DFT results

| Crystal | Symmetry | Case | Method | Density of states within about 0.2 eV of the Fermi level [states/eV per atom] | Spin polarisation near the Fermi level [%] | Largest spin moment on one atom [μB] |
|---|---|---|---|---|---|---|
| TiBr3 | R-3 | sheet, 2 layers | r²SCAN+rVV10 | 0.732 | 100 | 0.892 |